Computed values

Compound & Case & Method & Remark & Calculated mean energy of the Pb p level in the gap above the valence band edge [eV] & Calculated bottom of the Pb p in-gap level, above E_VBM [eV] & Calculated lead p gap-level top above the VBM [eV] & Electron occupancy of the Pb p-derived defect level in the gap [%] & Pb-projected weight of the Pb p-derived gap state [%] \\
\hline
4H-SiC (space group P6₃mc) with 1.56% of the C atoms replaced by Pb (7.6×10²⁰ cm⁻³) & charge-neutral periodic doping, hexagonal site bonded to 4 silicon atoms, cell fixed to the undoped r2SCAN lattice, dopant site symmetry 3m, no spin-orbit interaction & TASK on r2SCAN geometries & not checked against measurements; another form is close in energy, and other methods may prefer it & 1.03 & 0.81 & 1.36 & 100 & 33 \\
Pb-doped 3C-SiC (F-43m) with 6.25% of the C sites substituted (3.0×10²¹ cm⁻³) & periodically doped with neutral impurities, r2SCAN cell parameters from before doping, excluding SOC & LAK on r2SCAN geometries & not checked against measurements; the doped cell is a semimetal; the valence band edge is ill-defined & 0.94 & 0.49 & 1.40 & 100 & 33 \\